First-principles data

r²SCAN run on Ti₅CuNi₂ [Imm2] finished: theoretical VBM–CBM gap = 0.00 eV
PBEsol run on Sc6Sn2As [P-62m] (remark: without LO-TO splitting) finished: maximum zone-center phonon frequency (no LO-TO splitting) = 257 cm-1